Calculations on an O atom (bonded to 4 In; 3.16 Å from the defect) at interstitial H (charge -1; as H on metal; nearest metals Zn at 1.9 Å, In at 1.9 Å, In at 2.1 Å, In at 3.1 Å and In at 3.2 Å) in a-InGaZnO (In:Ga:Zn = 3:1:1) with LAK on r²SCAN geometries (remark: such values missed their lab check; a learned potential made the glass; usually not the lowest form at this charge; includes a lasting rearrangement of the glass) yield a quadrupole coupling C_Q of ¹⁷O of 3.56 MHz.
With r²SCAN, we obtain for an O atom (bonded to 2 In and 1 Ga; 3.58 Å from the defect) at an O vacancy (charge 0; the missing O was bonded to 3 In and 1 Ga; nearest metals In at 2.0 Å, In at 2.1 Å, In at 2.1 Å, Ga at 2.3 Å and Ga at 4.0 Å) in amorphous In-Ga oxide (In:Ga = 2:1) (remark: such values missed their lab check; a learned potential made the glass; it may ionize in a larger cell) a quadrupole coupling C_Q of ¹⁷O of 4.69 MHz and a field-gradient asymmetry η of 0.77.